Computed values

Formula & Symmetry & lab value & Functional & Incompressibility [GPa] \\
\hline
Si$_{2}$Te & Cmcm & - & r2SCAN+rVV10 & 38 \\
K$_{2}$BaGd$_{2}$O$_{5}$ & R3m & - & r2SCAN & 78 \\
Mn$_{2}$TiO$_{6}$ & P4$_{2}$/mnm & - & r2SCAN+U & 241 \\
Co$_{3}$Cu$_{5}$ & R$\bar{3}$m & - & PBEsol & 193 \\
Mg$_{2}$NbN$_{3}$ & Cc & - & r2SCAN & 159 \\
Co3Ir4Sb & P4/mmm & - & r2SCAN & 244 \\
Mn$_{3}$RhH & P6$_{3}$/mmc & - & r2SCAN & 112 \\
pyrochlore Gd$_{2}$Mn$_{2}$O$_{7}$ & - & - & r2SCAN+U & 200 \\
Mn (manganese metal) & P4$_{1}$32 & Mn (I-43m): bulk modulus = 118 GPa (293 K) & r2SCAN & 69 \\
KLiMn$_{5}$Cu$_{2}$As$_{5}$ & P4/nmm & - & r2SCAN & 43 \\
AcMgAgBiAs & P3m1 & - & r2SCAN+rVV10 & 57 \\
Li$_{10}$MnFe$_{6}$(AsO$_{4}$)(PO$_{4}$)$_{7}$ & P1 & - & r2SCAN+U & 89 \\
HfNbMn$_{4}$ & R3m & - & r2SCAN & 77 \\
La2FeGe4 & Amm2 & - & PBEsol & 79 \\
Sb$_{4}$Se$_{3}$S$_{3}$ & P2$_{1}$/m & - & r2SCAN+rVV10 & 27 \\
V$_{2}$O$_{5}$ (vanadium(V) oxide) & C2/m & V2O5 (Pmmn): bulk modulus = 50 GPa & r2SCAN+rVV10 & 78 \\
MoMnC & Fdd2 & - & PBEsol & 217 \\
Mg$_{6}$Mo$_{2}$O$_{9}$ & P$\bar{1}$ & - & r2SCAN+U & 166 \\
MoMn3C & Pm-3m & - & r2SCAN & 201 \\
Pb2PoS & R-3m & - & r2SCAN+rVV10 & 50 \\
TlFeTe2 & C2/c & - & r2SCAN+rVV10 & 23 \\
Ni$_{6}$CuGa & P4/mmm & - & r2SCAN & 203 \\
ScIr3B2 & P6/mmm & - & r2SCAN & 273 \\
HgGaTeSeBr & Cm & - & r2SCAN+rVV10 & 22 \\